First-principles data

When the reaction Mo(CO)6 → Mo(CO)5* + CO at a full inhibitor layer of butyltrihydroxysilane (bound by Si(nBu)(OH)3 + NH2* → SiC4H11O3* + NH3; 3.4 per nm²), less one molecule per cell, on amorphous Si3N4 surface with 4.3 NH2 nm⁻² and 4.3 NH nm⁻² (1.16 nm² surface unit cell) is calculated with ωB97M-V//r2SCAN+rVV10 (remark: not checked against measurements; its edge-sharing tetrahedra may be unusually reactive; one patch of a glass that a learned potential made; the reference layer relaxed to a lower form; the slab has a lower form), the reaction energy (from the separated reactants to the adsorbed products) is 0.54 eV and the reaction energy (from the separated reactants to the separated products) is 0.44 eV.

We ran r2SCAN+rVV10 on the reaction H(g) → H(surface) on initially bare amorphous InGaZnO4, after adsorbing 12.0 H per nm² (1.16 nm² cell) (remark: not checked against measurements; a rebuilt layer, which a real surface needn't reach; one patch of a glass that a learned potential made) and found that its mean reaction energy (from zero up to this coverage) is -2.72 eV.

When the reaction O-H* + Ru(C6H6)(chd) → O-Ru(C6H6)(chd·H)* (Ru(C6H6)(chd) = (benzene)(1,3-cyclohexadiene)ruthenium) at a full inhibitor layer of acetic acid (bound by AcOH + OH* → C2H3O2* + H2O; 0.7 per nm²) on methylated a-SiO2 (SiOCH model) with 2.8 Si-CH3 and 1.4 OH per nm² (A = 1.45 nm², P = 10 Pa) is calculated with transition-state theory on ωB97M-V//r2SCAN+rVV10 (remark: not checked against measurements; a spectator ligand has slipped on or left its metal; from a constrained structure, not a true saddle; one patch of a glass that a learned potential made; the slab may have a lower form; with estimated vibrations), the Arrhenius activation energy of the reaction from the adsorbed state (250 °C) is 2.30 eV, the log10 of the rate constant of the reaction from the adsorbed state in s⁻¹ (250 °C) is -10.6, the log10 of the reverse rate constant in s⁻¹ (250 °C) is 3.8 and the log10 of the forward rate per site in s⁻¹, ignoring the reverse reaction (250 °C) is -18.9.

We ran DFT-r2SCAN on monolayer SnSe (SnS type) (optimized after seeding polar displacements) (remark: not checked against measurements) and found that its valence band maximum relative to the vacuum above is -4.731 eV and its conduction band minimum relative to the vacuum above is -3.255 eV.

When an Y interstitial defect in diamond cubic Si [Fd-3m] (total spin moment of 0 μB in the +3 charge state and 1 μB in the +2 charge state) is calculated with HISS (remark: such barriers missed their lab check, and real ones can be far lower), the classical capture barrier from the configuration-coordinate curves (hole capture at charge +2) is 0.43 eV and the Marcus capture barrier (hole capture at charge +2) is 0.50 eV.

We ran rev-vdW-DF2 on *MoO(OH) + *H → *MoO + *H2O on Mo(111) (remark: this method missed its lab check; the saddle is only one stage's, and another may be higher; DFT didn't follow the whole path) and found that its activation barrier from the separately adsorbed reactants is 1.94 eV.

We ran DD-r2SCAN on substitutional P on the O site in m-HfO2 (3-fold Hf-coordinated O site, mean distance 2.08 Å, total magnetic moment 0 μB for q = +5 and 1 μB for q = +4, metastable configuration for q = +4) (remark: it has rearranged away from the named sites; one charge is never the lowest (negative U); the host also self-traps holes; such values missed their lab check) and found that its emission width at 0 K (hole capture at charge +4) is 0.55 eV.

When an added Pb atom in a-SiO2 (defect charge 0, energetically preferred site of each cell, arithmetic mean over cells) is calculated with DD-PBE0 on r2SCAN geometries (remark: not checked against measurements; a learned potential made the glass), the solution energy (against a free Pb atom) is 0.00 eV.

We ran ωB97M-V//PBE0-D3(BJ) on the gas-phase reaction [Au(triaz)]2 → 2 Au(triaz) (triaz: 1,3-diisopropyltriazenido) (remark: not checked against measurements) and found that its dissociation enthalpy at 298 K is 440.6 kJ/mol, its Gibbs energy of reaction at 298 K and 1 bar is 370 kJ/mol, its Gibbs energy of reaction at 500 K and 1 bar is 321 kJ/mol and its Gibbs energy of reaction at 700 K and 1 bar is 273 kJ/mol.

When SiH2Cl2 adsorbed on amorphous Al2O3 surface with an OH density of 7.2 nm⁻² (1.11 nm² surface unit cell) is calculated with transition-state theory on ωB97M-V//r2SCAN+rVV10 (remark: not checked against measurements; includes a surface proton's move; one patch of a glass that a learned potential made; the slab has a lower form), the Arrhenius activation energy of molecular desorption (250 °C) is 1.00 eV, the log10 of the rate constant of molecular desorption in s⁻¹ (150 °C) is 5.6, the log10 of the rate constant of molecular desorption in s⁻¹ (250 °C) is 7.8, the log10 of the rate constant of molecular desorption in s⁻¹ (350 °C) is 9.4 and the log10 of the rate constant of molecular desorption in s⁻¹ (450 °C) is 10.5.

We ran transition-state theory on HSE06-D3(BJ)//r2SCAN+rVV10 on RuO4 adsorbed on SiC (4H polytype, (0001) surface, one OH bound to each top Si) (0.98 nm² surface unit cell) (remark: not checked against measurements; an electron probably moves on adsorption; on the hexagonally stacked one of this polytype's two terraces) and found that its Arrhenius activation energy of molecular desorption (250 °C) is 0.29 eV, its log10 of the rate constant of molecular desorption in s⁻¹ (150 °C) is 11.6, its log10 of the rate constant of molecular desorption in s⁻¹ (250 °C) is 12.3, its log10 of the rate constant of molecular desorption in s⁻¹ (350 °C) is 12.8 and its log10 of the rate constant of molecular desorption in s⁻¹ (450 °C) is 13.1.

We ran RPBE//rev-vdW-DF2 on CH3C(CH2)O* → CH2C(CH2)O* + H* on Ru(10-15) (remark: not checked against measurements) and found that its reaction energy (each species adsorbed separately) is -0.08 eV.

When the fragmentation of adsorbed SiHN(CH3)2 into N(CH3)2 and SiH adspecies on Si-terminated TaSi2(10-12) is calculated with harmonic transition-state theory on optB88-vdW//rev-vdW-DF2 (remark: the same calculation in rev-vdW-DF2 missed its lab check on barriers), the log10 of the forward rate constant in s⁻¹ (200 °C) is 10.3, the log10 of the forward rate constant in s⁻¹ (300 °C) is 10.8, the log10 of the forward rate constant in s⁻¹ (400 °C) is 11.2 and the log10 of the backward rate constant in s⁻¹ (300 °C, per site at unit coverages) is 8.2.

When a C atom (in C2H5O; bonded to 3 H and C) of reacted Si(OEt)4 (split into C6H15O3Si (on Ir and O) and C2H5O (on Ir)) on (2×2) phase of fcc-site O on Ir(111) at 1/4 ML coverage (adsorbate coverage of 0.98 per nm²) is calculated with PBEsol ΔSCF on r2SCAN+rVV10 geometries (remark: not checked against measurements; other products may be lower), the core-level C 1s binding-energy shift (relative to C bonded to 3 H and C in gaseous Si(OEt)4, after adding the adsorbate-free surface's work function) is -1.10 eV.

We ran HSE06 ΔSCF on HSE06+D3(BJ) geometries on an O atom (bonded to 5 Hf at 2.06 to 2.69 Å; 4.1 Å into the amorphous HfO2 from the interface) in a stack of a-HfO2 on monolayer WSe2 (remark: atoms' shifts narrowly missed their lab check; one small model of the interface) and found that its core-level O 1s binding-energy shift (relative to the mean line inside the amorphous HfO2) is 0.01 eV.

When a Zn atom (bonded to 5 O at 2.00 to 2.30 Å) in amorphous indium-zinc oxide (1:2 In:Zn) (defect-free quenched configuration #2) is calculated with DFT-r2SCAN (remark: such values missed their lab check; a learned potential made the glass), the quadrupole coupling C_Q of ⁶⁷Zn is 16.9 MHz and the field-gradient asymmetry η is 0.51.